the reaction MoCp2Cl2(g) + 5 O2(g) → Mo(s) + Cl2(g) + 10 CO(g) + 5 H2(g); rev-vdW-DF2 (remark: this method missed its lab check, putting depositions too far uphill); electronic reaction energy -5.81 eV; reaction free energy with each gas at 1 bar (200 °C) -14.33 eV; reaction free energy with each gas at 1 bar (300 °C) -15.82 eV; reaction free energy with each gas at 1 bar (400 °C) -17.31 eV